Calculated properties

PET-OMat-S (machine-learned potential) gives Co3IrSi4Zr2 [P-4m2] a bulk modulus of 185 GPa.
MACE-MPA-0+D3(BJ) (machine-learned potential) gives ordered PbMgS1.5Se0.5 [R3m] a bulk modulus of 63 GPa.
PBEsol+D3(BJ) gives β-cristobalite silica [I-42d] a bulk modulus of 24 GPa. In the lab, SiO2 (amorphous) shows a bulk modulus of 36 GPa.
DFT-r2SCAN predicts that Ge7Sn [P-43m] has a bulk modulus of 65 GPa.
DFT-r2SCAN predicts that Ba2PdTe [R-3m] has a bulk modulus of 30 GPa.
MACE-MPA-0 (machine-learned potential) predicts that Cu2In5P4S4Sc [I-42m] has a bulk modulus of 60 GPa.
DFT-PBEsol predicts that CaGaLaSn [Amm2] has a bulk modulus of 52 GPa.
SevenNet-l3i5 (machine-learned potential) gives IrCo6 [R-3m] a bulk modulus of 207 GPa.
PET-OMat-S (machine-learned potential) gives As2AuBa2Cu [P-6m2] a bulk modulus of 52 GPa.
PET-OMat-S (machine-learned potential) predicts that Rb2SnCl4 [C2/m] (remark: doubtful: it relaxed to a cell whose proportions differ from the given one's by over 8%) has a bulk modulus of 10 GPa.
SevenNet-0 (machine-learned potential) gives zinc hexafluorogermanate [P-31c] a bulk modulus of 38 GPa.
EAM (force field) predicts that Mg2Cu [Fm-3m] has a bulk modulus of 35 GPa.
DFT-r2SCAN gives La4SbScSe2 [P2/m] a bulk modulus of 51 GPa.
DFT-PBEsol gives ordered Mg0.5Zn0.5LaIn [Immm] a bulk modulus of 50 GPa.
DFT-PBEsol predicts that Ca2SrTe4Y [P2/m] has a bulk modulus of 45 GPa.
BEEF-vdW predicts that Hf7AlN2 [Fm-3m] has a bulk modulus of 154 GPa.